Rb<sub>2</sub>SrV<sub>4</sub>O<sub>12</sub> (P4/nbm, No. 125)
functional: r2SCAN shifted to the HSE06 gap
onset of direct absorption at 1 per μm: 4.62 eV
theoretical onset above band gap: 0.21 eV
onset of direct absorption at 10 per μm: 4.96 eV
direct absorption at 589 nm: 0.00 per μm
efficiency of an ideal solar cell 0.5 μm thick by direct absorption: 0.0 %

CrTa<sub>2</sub>O<sub>5</sub>N (Cm, No. 8)
functional: r2SCAN+U shifted to the HSE06 gap
onset of direct absorption at 1 per μm: 3.57 eV
theoretical onset above band gap: 0.36 eV
onset of direct absorption at 10 per μm: 3.91 eV
direct absorption at 589 nm: 0.00 per μm
efficiency of an ideal solar cell 0.5 μm thick by direct absorption: 1.2 %